Simulation summary

LaPt3Al2 in No. 191 by r²SCAN => imaginary part of the interband dielectric function at 0.5 eV 41, imaginary part of the interband dielectric function at 0.75 eV 43, imaginary part of the interband dielectric function at 1 eV 25, imaginary part of the interband dielectric function at 1.25 eV 16, imaginary part of the interband dielectric function at 1.5 eV 11, imaginary part of the interband dielectric function at 2 eV 10
ScZrC in No. 14 by r²SCAN => imaginary part of the interband dielectric function at 3 eV 6.9, imaginary part of the interband dielectric function at 5 eV 7.6
Sr4S3 in No. 166 by r²SCAN+rVV10 => imaginary part of the interband dielectric function at 0.5 eV 18, imaginary part of the interband dielectric function at 0.75 eV 7.1, imaginary part of the interband dielectric function at 1 eV 3.3, imaginary part of the interband dielectric function at 1.25 eV 2.3, imaginary part of the interband dielectric function at 1.5 eV 1.8, imaginary part of the interband dielectric function at 2 eV 1.4
Lu2Rh2O7 pyrochlore by r²SCAN => imaginary part of the interband dielectric function at 0.5 eV 19, imaginary part of the interband dielectric function at 0.75 eV 6.9, imaginary part of the interband dielectric function at 1 eV 2.9, imaginary part of the interband dielectric function at 1.25 eV 1.9, imaginary part of the interband dielectric function at 1.5 eV 0.60, imaginary part of the interband dielectric function at 2 eV 0.70
BaMg5Cu2 in No. 71 by r²SCAN => imaginary part of the interband dielectric function at 0.5 eV 90, imaginary part of the interband dielectric function at 0.75 eV 57, imaginary part of the interband dielectric function at 1 eV 32, imaginary part of the interband dielectric function at 1.25 eV 22, imaginary part of the interband dielectric function at 1.5 eV 17, imaginary part of the interband dielectric function at 2 eV 11
Nb2V3B6 in No. 65 by r²SCAN => imaginary part of the interband dielectric function at 0.5 eV 75, imaginary part of the interband dielectric function at 0.75 eV 39, imaginary part of the interband dielectric function at 1 eV 29, imaginary part of the interband dielectric function at 1.25 eV 26, imaginary part of the interband dielectric function at 1.5 eV 26, imaginary part of the interband dielectric function at 2 eV 21
In4Sn5 in No. 12 by r²SCAN => imaginary part of the interband dielectric function at 0.5 eV 145, imaginary part of the interband dielectric function at 0.75 eV 84, imaginary part of the interband dielectric function at 1 eV 54, imaginary part of the interband dielectric function at 1.25 eV 45, imaginary part of the interband dielectric function at 1.5 eV 42, imaginary part of the interband dielectric function at 2 eV 32
Zr2Pt9Ga in No. 123 by r²SCAN => imaginary part of the interband dielectric function at 3 eV 24, imaginary part of the interband dielectric function at 5 eV 9.7